Computed values

Na3Li2F5 (R-3m), +1.5% uniaxial strain along [0001] by PBEsol -> strain averaged over the two transverse directions -0.358 %
Mg2Zn2Se3Te (P3m1), on the lattice of Mg2Cd2Se3Te by PBE+D3(BJ) -> calculated E_g 0.58 eV
LaLuAl2O6 (Pmma), -2.4% biaxial strain in the (010) plane by PBE -> calculated lowest direct band-gap energy E_dir 4.311 eV
MnVPAs (P3m1) by PBEsol -> DOS near E_F (about ±0.2 eV) 0.708 states/eV per atom, Fermi velocity averaged over the Fermi surface 2.272 10⁵ m/s, DOS spin polarization near E_F -1.90 %, largest local magnetic moment (spin contribution) 1.843 Bohr magnetons
MgCdTe2 (I-42d) by WC (remark: doubtful: it includes the strain energy of another functional's geometry) -> total energy with respect to the R3m structure 1.00 meV per atom
Cu2CdSnO4 (P312), +3% biaxial strain in the (10-10) plane, other dimensions held by PBEsol (remark: doubtful) -> energy relative to the unstrained structure 23.81 meV per atom
SiGe (I-4m2) by Tersoff (force field) -> single-crystal elastic constant C44 68.22 GPa
MoTaS4 (P-6m2), on the lattice of MoReS4 by PBE -> DOS near E_F (about ±0.2 eV) 0.384 states/eV per atom
B2 AgZn by PBE -> bulk modulus B_0 96 GPa
γ′-Co4N, spins ferromagnetic by LDA (remark: doubtful: it includes the strain energy of another functional's geometry) -> formation energy per atom -0.03 eV atom⁻¹
Zn3Bi2S2Cl8 (C2/m) by HSE06@PBE -> calculated E_g 3.71 eV
BaSrHg10 (P6/mmm) by PBEsol -> average volume per atom 26.5 Å3/atom